Crystal; Symmetry; Case; lab value; Method; Calculated smallest direct gap [eV]
KSrZrNbO6; P4/nmm; +0.75% biaxial strain in the (001) plane; -; HSE06@PBE; 2.981
InAlN2; P3m1; +2% biaxial strain in the (10-10) plane, other dimensions held; Al0.5In0.5N (alloy, wurtzite, P63mc): optical gap = 2.56 eV (film, sputtered on sapphire, degenerate n-type 10^20-10^21 cm-3, Burstein-Moss shifted); HSE06@PBE; 1.781
ordered Si0.5Ge1.5N2O; P1; -; -; GW (G₀W₀@PBEsol); 5.059
ordered AlP0.75As0.25; Cm; -; -; r²SCAN; 2.070